First-principles data

Task: estimate the r2SCAN result for the (312) face of orthorhombic intermetallic LiNi5Sn3 (Cmcm) (spin-paired calculation).
Answer: E_surf 0.9 J m-2

Task: estimate the r2SCAN result for Li6Nb2O7 (P-1).
Answer: average volume per atom 10 Å³ per atom

Task: estimate the HSEsol result for monoclinic Ba3PtZrSe2S4 (Cc).
Answer: theoretical minimum direct energy gap 2.33 eV, ρ 5.63 g/cm3 and signed distance to the hull of all other phases (positive above) 44 meV per atom

Task: estimate the r2SCAN result for tetragonal chromium niobium oxide (CrNb2O3) (P4/mmm).
Answer: highest magnetic moment on any atom 2.06 μB, Js 0.00 T, magnitude of the spin polarisation P at the Fermi energy 0.00 % and energy gain of the FM state over the most stable alternative spin configuration -30 meV per magnetic atom

Q: What does r2SCAN give for hexagonal titanium tungsten nitride (Ti2W3N6) (P63/mcm)?
A: The shear elastic modulus is 181 GPa and the E is 449 GPa.

Q: What does r2SCAN give for hexagonal titanium aluminum boride (TiAlB4) (P6/mmm)?
A: The E_f is -0.5 eV per atom.

Q: What does r2SCAN give for orthorhombic CsAgZrSe2S (Cmcm)?
A: The ρ is 5.28 g/cm3, the signed distance to the hull of all other phases (positive above) is 46 meV per atom and the cohesive energy Ec is 4.16 eV per atom.

Q: What does r2SCAN give for tetragonal Ir2AgP2Cl (I4/mmm)?
A: The E_f is -0.6 eV per atom.